Computed values

## amorphous SiO2 bearing 4.1 silicon-bound CH3 groups per square nanometer, N atom (in a molecule with no bond to the surface; bonded to 2 H and C) of intact adsorbed aniline, coverage 0.69 per nm²
r²SCAN ΔSCF on r²SCAN+rVV10 geometries results
remark: not checked against measurements; one small patch, and a learned potential made the glass
N 1s core-electron binding energy shift ΔCEBE relative to N with 2 H and C as bonded neighbours in aniline vapour: -1.64 eV
initial-state part of the N 1s shift (relative to N bonded to 2 H and C in gaseous aniline): -0.53 eV
final-state (screening) part of the N 1s shift (relative to N bonded to 2 H and C in gaseous aniline): -1.11 eV